Calculated properties

VTl2F4 (I4/mmm) by GGA-PBEsol -> elastic stiffness coefficient c13 38.33 GPa, elastic stiffness coefficient c33 45.94 GPa, elastic stiffness coefficient c44 0.70 GPa, largest on-site spin moment 2.074 μB, Hill-averaged Poisson ratio 0.432
La2RuP (Amm2) by LDA -> D(E) averaged from about 0.2 eV below to about 0.2 eV above EF 0.817 states/eV per atom, average electron speed at the Fermi level 2.908 10⁵ m/s
AlAs, shear strain of +3.6% between the [001] and [110] directions by r²SCAN -> mean NN distance 2.441 Å, minimum first-shell coordination distance d_min of Al 2.441 Å, longest Al–neighbour distance in the first coordination sphere 2.477 Å
V2Mn (I4/mmm), (110)-plane biaxial strain: -1.5%, cell clamped out of plane by PET-OMat-S (machine-learned potential) (remark: without LO-TO splitting) -> highest Γ-point phonon frequency 375 cm-1
LiScNiSi (F-43m) by BLYP -> elastic stiffness coefficient c44 70.39 GPa, Hill-averaged Poisson ratio 0.258, longitudinal wave speed cL in a polycrystal 6.627 km/s, transverse wave speed cT in a polycrystalline solid 3.784 km/s, Debye temperature (elastic) 522.6 K
Mg2ZnO3 (P-6m2), (0001)-plane biaxial strain: +2% by r²SCAN -> unit cell dimension a 3.545 Å, unit-cell parameter c 12.52 Å, crystallographic density Dx 3.948 g/cm³, mean NN distance 2.047 Å, minimum first-shell coordination distance d_min of Mg 2.047 Å, longest Mg–neighbour distance in the first coordination sphere 2.094 Å
RuNi (P-3m1) by GGA-PBEsol -> heat of formation 0.1 eV per atom
Cs2Rb2BeAsP (R3m), (0001)-plane biaxial strain: +2.25% by r²SCAN -> lowest optical-branch frequency at the BZ center (negative for an imaginary mode) 28.63 cm-1
La2CrMoO8 (C2) by GGA-PBEsol -> heat of formation -2.7 eV per atom
ScAlN2 (P3m1), uniaxially strained by -0.75% along [11-20] by r²SCAN -> unit cell dimension a 3.321 Å, unit-cell parameter c 5.203 Å, crystallographic density Dx 3.356 g/cm³, mean NN distance 1.937 Å, minimum first-shell coordination distance d_min of Sc 2.024 Å, longest Sc–neighbour distance in the first coordination sphere 2.162 Å
Pt2CuAl (P4/mmm) by r²SCAN -> D(E) averaged from about 0.4 eV below to about 0.4 eV above EF 0.203 states/eV per atom
CaPdAuP2 (I-4m2) by SG4 -> volume 17 Å^3/atom
MgIr2In (Fm-3m) by PET-OMAD-S (machine-learned potential) -> polycrystalline shear modulus in the Voigt-Reuss-Hill approximation 81.52 GPa, polycrystalline Young's modulus (Hill) 211.6 GPa, elastic stiffness coefficient c11 245.6 GPa, elastic stiffness coefficient c12 139.1 GPa, elastic stiffness coefficient c44 108.5 GPa, Hill-averaged Poisson ratio 0.298
Ag2InAuSn2 (P-4m2) by HISS -> volume 23 Å^3/atom
ScPtP (P-6m2) by GGA-PBEsol -> volume 16 Å^3/atom
Ba3Ti2S7 (I4/mmm), constrained to the Ba3Hf2S7 lattice by HSE -> calculated Eg 0.7 eV
WOF3 (Cmcm) by rVV10 -> volume 13 Å^3/atom
Mn6GaSn2Si3 (Cmmm), at 4 GPa by LDA -> magnetic moment 0.4 μB per atom
InBi5S2Se2Te5 (Cm) by optB86b-vdW (remark: doubtful: it includes the strain energy of another functional's geometry) -> enthalpy of mixing ΔH_mix from the C2/m end members Bi6S2Se2Te5 and In6S2Se2Te5 2.822 meV per atom
Rb2K2Sr3CaBi4 (Fmm2), constrained to the Rb2K2Sr3CaSb4 lattice by GGA-PBEsol (remark: doubtful) -> static dielectric constant κ 14
KCaAt3 (P63/mmc) by GGA-PBEsol -> electron effective mass m* 0.25 m₀
HfPdNi2Ge2 (P4mm) by PET-OMat-S (machine-learned potential) -> volume 15 Å^3/atom
NbTa2Mo5 (I4/mmm) by r²SCAN -> D(E) averaged from about 0.2 eV below to about 0.2 eV above EF 0.473 states/eV per atom
CsK4H5 (C2/m) by sX-LDA -> calculated lowest direct band-gap energy E_dir 3.286 eV
Ti2AgPdGa2 (P-6m2), at 12 GPa by PBEsol+DMFT -> maximum dynamically screened moment of a d shell in the paramagnetic state 0.223 μB, largest unscreened (instantaneous) d-shell local moment 1.651 μB, quasi-particle mass in units of the bare band mass 1.213
NaLi3Cl4 (Imm2) by HSE -> reciprocal of the direction-averaged inverse hole effective mass 1.190 m₀, maximum zone-centre vibrational frequency of the computational cell 387.2 cm-1
HfWPtS6 (P3m1) by HSE -> calculated Eg 0.0 eV
Ga3P2As (C2/m) by HSE12 -> calculated Eg 1.4 eV
AuAg2Zn (P4/mmm), on the lattice of AuCu2Zn by HISS -> D(E) averaged from about 0.2 eV below to about 0.2 eV above EF 0.248 states/eV per atom, average electron speed at the Fermi level 11.37 10⁵ m/s
BeZnTe2 (R3m), (0001)-plane biaxial strain: +2.4% by GGA-PBEsol -> volume 26 Å^3/atom
K3HF2 (P-3m1) by GGA-PBEsol -> electron effective mass m* 0.55 m₀
Ta5Si (Cmmm) by rev-vdW-DF2 -> D(E) averaged from about 0.2 eV below to about 0.2 eV above EF 0.753 states/eV per atom